Calculated properties

[PET-OMat-S (machine-learned potential)] Li2TaNbO6 (P4/m): volume per atom = 11.7 Å^3/atom
[r2SCAN] BaSrHf2O6 (P4/mmm), at a pressure of 6 GPa (remark: doubtful): hole conductivity effective mass (directional harmonic mean) = 1.231 m₀